We ran rev-vdW-DF2 on orthorhombic octasulfur monoxide in Pca2<sub>1</sub>, no. 29 (under an applied pressure of 2 GPa) (remark: doubtful) and found that its hole mass (harmonic mean over directions) is 1.336 m_e.